{"compound": "rhombohedral AlBN2", "space_group": "No. 160", "system": "(11-20)-oriented surface, film thickness 5.7 Å", "method": "DFT-PBEsol", "EA [eV]": 2.89}
{"compound": "trigonal BaAlSiH", "space_group": "No. 156", "method": "HSE03", "calculated E_gap [eV]": 1.01}
{"compound": "trigonal Al6SbP2As3", "space_group": "No. 157", "system": "(10-10)-oriented surface, film thickness 12.0 Å", "method": "DFT-PBEsol", "calculated smallest direct gap [eV]": 1.490}
{"compound": "rhombohedral GeBiSbSe4", "space_group": "No. 160", "system": "neutral native Se interstitial, vs. pure elements, 28 atoms/cell", "method": "PET-MAD-S 1.6 (machine-learned potential)", "remark": "doubtful: it includes the strain energy of another functional's geometry", "ΔEf [eV]": 1.51}